bare Co(0001), ordered monolayer of the phosphonic acid C6H7O3P (R-PO(OH)2 → RPO3* + H2, R = phenyl), 3.17 molecules per nm², 1 per cell by BEEF-vdW on rev-vdW-DF2 geometries (remark: this kind of calculation missed its lab check; such changes were mostly too negative) => change in work function on coating -1.43 eV
bare Ru(0001), ordered monolayer of the thiol C2H6S (R-SH → RS* + ½ H2, R = ethyl), 4.54 molecules per nm², 2 per cell by r²SCAN+rVV10 on rev-vdW-DF2 geometries (remark: this kind of calculation missed its lab check; such changes were mostly too negative) => change in work function on coating -2.40 eV
clean (001) surface of monoclinic HfO₂, ordered monolayer of the amine C6H7N (R-NH2 → RNH2*, R = phenyl), molecular coverage 3.79 nm⁻², 2 per periodic cell by BEEF-vdW on rev-vdW-DF2 geometries (remark: this kind of calculation missed its lab check; such changes were mostly too negative) => change in work function on coating (the step in the vacuum level, with no band bending) -1.79 eV
clean Cu(111), ordered monolayer of the amine C8H19N (R-NH2 → RNH2*, R = octyl), molecular coverage 3.64 nm⁻², 1 per periodic cell by rev-vdW-DF2 (remark: this kind of calculation missed its lab check; such changes were mostly too negative) => change in work function on coating -2.41 eV
pristine α-Al₂O₃(0001), ordered monolayer of the alcohol C8H18O (R-OH → RO* + H*, R = octyl, H* on a surface anion), molecular coverage 3.41 nm⁻², 2 per periodic cell by BEEF-vdW on rev-vdW-DF2 geometries (remark: this kind of calculation missed its lab check; such changes were mostly too negative; protons moved, so the layer isn't quite the equation's product; a surface atom has sunk, which raises the work function, and another form may be as low) => change in work function on coating (the step in the vacuum level, with no band bending) -0.37 eV
bare TiN(100), ordered monolayer of the carboxylic acid C5H10O2 (R-COOH → RCOO* + ½ H2, R = butyl), 3.2 molecules per nm², 2 per cell by optB88-vdW on rev-vdW-DF2 geometries (remark: this kind of calculation missed its lab check; such changes were mostly too negative; noisy by about 0.05 eV) => change in work function on coating 0.24 eV
clean Mo(110), ordered monolayer of the thiol C8H18S (R-SH → RS* + ½ H2, R = octyl), molecular coverage 3.58 nm⁻², 1 per periodic cell by BEEF-vdW on rev-vdW-DF2 geometries (remark: this kind of calculation missed its lab check; such changes were mostly too negative) => change in work function on coating -1.46 eV
clean Au(111), ordered monolayer of the alkyne C20H38 (R-C≡CH → RCC* + ½ H2, R = octadecyl), molecular coverage 4.58 nm⁻², 1 per periodic cell by optB88-vdW on rev-vdW-DF2 geometries (remark: this kind of calculation missed its lab check; such changes were mostly too negative; noisy by about 0.05 eV; without the herringbone reconstruction) => change in work function on coating -2.15 eV